First-principles data

| crystal | space group | system | method | remark | result | lab value |
|---|---|---|---|---|---|---|
| As | Pm-3m | no spin | DFT (r2SCAN) | - | formation energy 0.16 eV/atom | As (yellow): formation enthalpy = 14.6 kJ/mol (298 K) |
| NaCl-type strontium oxide | - | - | diffusion Monte Carlo on cohesion (with LDA's fixed nodes) | - | DMC cohesive energy 5.23 eV/atom | cohesive energy = 5.2008 eV per atom (cubic, 0 K) |
| HgPtTeO6 | P-31c | - | r2SCAN+rVV10 | - | bulk modulus B 133 GPa | - |
| NdMgAsO | P4/nmm | - | r2SCAN+rVV10 | 4f moments left out | net spin moment 0.00 μ_B/atom | - |
| monoclinic iron germanide | - | - | DFT (r2SCAN) | - | G-modulus 67 GPa; Young's modulus 167 GPa | - |
| tetragonal yttrium disilicide | - | (1 0 5) surface | DFT (r2SCAN) | - | electron work function 3.84 eV | YSi2 (phase not stated): work function = 3.48 eV (thermionic emission) |
| ordered AgGaSe1.5S0.5 | C2 | - | DFT (r2SCAN) | - | bulk modulus B 52 GPa | - |
| PtCrO4 | I4_1md | - | r2SCAN+U | - | G-modulus 98 GPa; Young's modulus 259 GPa | - |
| Nowotny–Juza LiMgAs | - | - | hybrid DFT (HSE06) | - | calculated lowest direct bandgap 2.26 eV | - |
| ordered WTe0.5Se1.5 | P3m1 | - | r2SCAN+rVV10 | - | calculated energy gap 0.96 eV | - |
| AgInI4 | I-4 | - | DD-RSH-CAM with spin-orbit coupling | - | calculated DD-RSH-CAM minimum direct gap minus fundamental gap 0.00 eV | - |
| Sc4GeN3 | P63/mmc | (10-12) surface | r2SCAN+rVV10 | - | surface energy γ 2.05 J/m2 | - |
| SnV2O7 | Pa-3 | - | hybrid DFT (HSE06) | - | calculated lowest direct bandgap 4.28 eV | - |
| CaV4O9 | P4/n | - | r2SCAN+U | the magnetic order is undecided | largest atom-resolved magnetic moment 0.70 μB; spontaneous magnetization 0.00 T; energy of the lowest non-ferromagnetic order relative to the ferromagnetic state -3 meV per magnetic atom | - |
| Mn3FeSi4 | R3 | - | DFT (r2SCAN) | - | G-modulus 113 GPa; Young's modulus 282 GPa | - |
| yttrium pentaphosphide | P2_1/m | (1 2 0) surface | DFT (r2SCAN) | - | surface energy γ 0.83 J/m2 | - |